DFT results

[r²SCAN+rVV10] M-phase (P21/c) Hf0.5Zr0.5O2 (110) film with 4 layers of metal ions and vacuum on both sides, Hf and Zr alternating from plane to plane, clean and uncapped (remark: not checked against measurements): spacing between cation layers 1 and 2 (counted from the surface, mean of both faces) = 1.185 Å, spacing between cation layers 2 and 3 (counted from the surface, mean of both faces) = 2.421 Å